Computed values

According to HLE17, calcium pyroantimonate (Ca₂Sb₂O₇) in P2₁, #4 (remark: doubtful) has a reciprocal of the direction-averaged inverse hole effective mass of 3.569 m₀.

According to PET-OMat-S (machine-learned potential), Sn₄ZnSe₅ (tin zinc selenide) in I4, #79 has a wavenumber of the lowest-lying optical phonon at the Brillouin zone centre (negative if imaginary) of -38.72 cm⁻¹.

At the vdW-DF-C09 level, MgSc₂HfO (magnesium scandium hafnium oxide) in P4/mmm, #123 (remark: doubtful: it includes the strain energy of another functional's geometry) shows a formation energy from the elements of -1.28 eV/atom.

According to LDA, intermetallic FeNiCu₂ in I-4m2, #119 has a density of states N(E) averaged over approximately E_F ± 0.2 eV of 0.833 states/eV per atom, a Fermi-surface average of v_F of 2.747 10⁵ m/s, an electron spin polarization in an energy window around E_F of -61.54 %, a Hill-averaged shear modulus G_H of 77.29 GPa, a Hill Young's modulus E_H of 206.7 GPa and a C11 of 264.3 GPa.

At the M06-HF level, Bi2YS4Cl in C2/m (at 0.5 GPa) shows a calculated smallest valence-to-conduction band gap at the same k-point of 7.293 eV.

At the HSE06 level, Al5InP2As4 in P3m1 (+1% uniaxial strain along [1-100]) shows a mean strain normal to the load axis of -0.243 %.

According to PET-OMAD-S (machine-learned potential), La4Al3In in C2/m (remark: without LO-TO splitting) has a top zone-centre optical mode of 292 cm⁻¹.

According to r2SCAN, Sc2RuAu in Pm-3m has an atomic volume of 17.8 Å³ per atom.